DFT results

r2SCAN meta-GGA run on La,F-codoped monoclinic ZrO2 (P21/c) with La on 6.25% of cation sites and F on 3.12% of anion sites, zero stress, one Zr30La2O62F2 special quasirandom structure (SQS) (remark: not checked against measurements) finished: energy difference from the polar Pca2_1 phase, E − E(Pca2_1) = -30.3 meV per formula unit
RPBE ΔSCF on r²SCAN+rVV10 geometries run on clean (010) face of orthorhombic NiSi (Pnma, shortest axis b), surface Ni atom (bonded to 4 Si, and to N of the adsorbate; 0.4 Å above the adsorbate-free surface's top heavy atom) beside intact adsorbed Ta(NMe2)5, coverage = 0.44/nm2 (remark: its lab check passed, but had no case like this; the thin slab distorts; the surface is metastable, as it has a lower form; its calibration, in a metal, may not carry over; at best metastable, as a reacted form is lower) finished: Ni 2p3/2 BE (vs. EF, one-point calibration to experiment) = 852.89 eV
HSE06 hybrid DFT run on ZrHfO4 (Pc), C(O)–Si(Hf) center, polar orthorhombic phase, Hf and Zr in alternate (001) planes, charge +1, spin 1/2, on the O site with 2 Hf and 1 Zr at a mean 2.11 Å, about C1 symmetry, nucleus: O with 1 Si at 1.66 Å and 2 Zr at 2.10 to 2.20 Å, 2.76 Å from the atom with the most spin finished: p-projected spin magnetization within the atom's PAW sphere = 0.018 electrons
r²SCAN+rVV10//rev-vdW-DF2 run on reaction MoO2(acac)2(g) + 1/2 CH3OH(g) → Mo(s) + 13/2 CO(g) + 4 CH4(g), acac: acetylacetonate (remark: this method missed its lab check, putting depositions too far uphill) finished: ZPE-uncorrected reaction energy (electronic energies only) = 7.55 eV, reaction free energy at 200 °C with each gas at 1 bar = 0.36 eV, reaction free energy at 300 °C with each gas at 1 bar = -0.99 eV, reaction free energy at 400 °C with each gas at 1 bar = -2.31 eV